famatinite Cu3SbS4, uniaxially strained by +2% along [100]
functional: DFT-PBEsol
lowest optical phonon at the zone centre (negative if imaginary): 73.21 cm⁻¹